When an O atom (bonded to 3 In at 2.04 to 2.08 Å) in amorphous InGaZnO4 (cooled at 270 K/ps) (defect-free, quenched sample 2) is calculated with HSE06 on r²SCAN geometries (remark: such values missed their lab check; a learned potential made the glass), the ¹⁷O quadrupolar coupling constant C_Q is 4.86 MHz.
When an O atom (bonded to 2 In and 2 Zn; 3.90 Å from the defect) at an O vacancy holding one H (charge +1; as H on metal; the missing O was bonded to 3 In and 1 Zn; nearest metals Zn at 1.9 Å, In at 2.2 Å, In at 2.3 Å, In at 2.7 Å and Zn at 3.6 Å) in amorphous mixed oxide of indium, gallium and zinc in the atomic proportions 1:1:2 is calculated with LAK on r²SCAN geometries (remark: such values missed their lab check; a learned potential made the glass; includes a lasting rearrangement of the glass; the sign means little, as η is near 1), the ¹⁷O quadrupolar coupling constant C_Q is 1.52 MHz.